Computed values

With r2SCAN+rVV10//rev-vdW-DF2, we obtain for the reaction Ru(acac)3* + O* → Ru(CH3C(O)CHC(CH2)O)(acac)2* + OH* on Ru(0001) precovered with 5.0 O per nm² (1.59 nm² cell, acac: acetylacetonate) (remark: the same calculation in rev-vdW-DF2 missed its lab check on clean surfaces' barriers) a barrier height from the separately adsorbed reactants of 1.37 eV.